Within r2SCAN+rVV10, CrGaS3 in P31c is found to have a computed band gap of 1.5 eV.

Lu2ZrN3 in P63/mmc was studied in DFT-r2SCAN, where its B_0 equals 209 GPa.

Within DFT-r2SCAN, Zr15WO9N16 in P1 is found to have a B_0 of 207 GPa.

SrSn2TeSe2 in P-3m1 was studied in r2SCAN+rVV10, where its total magnetic moment per atom equals 0.0 μB per atom.

Within DFT-r2SCAN, the (110) facet of TiSi in P2_13 is found to have a surface energy of 1.4 J/m2.

Within DFT-r2SCAN, Zn2As2O7 in Fdd2 is found to have an enthalpy of formation of -1.5 eV/atom.

β-Tl2TeO3 was studied in DFT-r2SCAN, where its ρ equals 7.82 g cm⁻³ and its cohesive energy E_c equals 3.46 eV/atom.

Al17TiZr36C18 in P-6m2 was studied in DFT-r2SCAN, where its ρ equals 5.31 g cm⁻³, its formation energy with respect to competing phases equals 64 meV per atom, its cohesive energy E_c equals 6.38 eV/atom and its electronic DOS g(E_F) equals 0.35 per eV per atom.

Within r2SCAN, against HSE06's band edges, interstitial Ni in Ra2MgWO6 in Fm-3m is found to have a donor transition level below the conduction band minimum of 0.51 eV and an ionization energy of the deepest defect level, measured from the nearer band edge of 1.51 eV.

Within r2SCAN+U, Ba16Y7AuMo8O48 in C2/m is found to have an enthalpy of formation of -3.0 eV/atom.

BiAsO3 in P2_1/c was studied in r2SCAN+D4, where its B_0 equals 31 GPa.

The (010) facet of CrCs2O4 in Pnma (no spin) was studied in DFT-r2SCAN, where its surface energy equals 0.2 J/m2.